DFT results

* TiNiSi in F-43m: SCAN harmonic average of the effective mass of holes over crystal directions 1.039 m0
* ordered Sc0.75Al0.25N in I4/mmm, -1% biaxial strain in the (001) plane: DFT-PBE harmonic average of the effective mass of holes over crystal directions 0.312 m0